{"compound": "bare wurtzite ZnO(10-10)", "system": "reaction NH3 → NH2* + H* (dissociative adsorption), 1.34 nm² cell", "method": "r2SCAN+rVV10", "d_H–O (newly formed bond, final state) [Å]": 1.00, "d_N–Zn (newly formed bond, final state) [Å]": 1.89}